formula; symmetry; theory; maximum dynamically screened moment of a d shell in the paramagnetic state [μ_B]; maximum instantaneous local moment of a d shell [μ_B]; quasiparticle mass enhancement
orthorhombic Co₂Pt₃; Fmmm; PBEsol+DMFT; 1.434; 1.855; 2.944